r2SCAN+rVV10 run on MgK₂GeTe₄ (#121) finished: EFG V_zz (Te) = 54.3 ×10²¹ V/m², Te quadrupolar asymmetry parameter η_Q = 0.28